Computed values

At the r²SCAN+rVV10 level, an inhibitor layer of 1-octanethiol (bound by OctSH + OH* → C8H17S* + H2O) on OH-terminated amorphous Al$_2$O$_3$ (7.2 OH nm⁻²) (lateral cell area 1.11 nm², 0.9 molecules per square nanometre) (remark: one patch of a glass that a learned potential made; the slab has a lower form) shows a fractional coverage based on van der Waals radii of 0.50, a D$_{max}$ of the openings in the layer of 5.4 Å and a mean vertical distance from the surface to the molecules' topmost atoms of 3.3 Å.
According to r²SCAN+rVV10, an inhibitor layer of octylphosphonic acid (bound by OctPO3H2 → PC8H18O3* + ½ H2) on bare Mo(110) surface (lateral cell area 1.54 nm², 0.7 molecules per square nanometre) has a fractional coverage based on van der Waals radii of 0.39, a D$_{max}$ of the openings in the layer of 7.3 Å and a mean vertical distance from the surface to the molecules' topmost atoms of 4.8 Å.